RPBE//r2SCAN+rVV10 gives the reaction SnCl2(g) + H* → SnHCl2* (insertion in a surface bond) at a surface Si atom on H-covered Si(001)-2×1 (2.36 nm² cell) (remark: not checked against measurements) an activation energy from the adsorbed state of 1.38 eV, a transition-state energy relative to the separated reactants of 1.70 eV, a backward energy barrier of 1.38 eV and an overall energy barrier (largest rise from any state to a subsequent one) of 1.70 eV.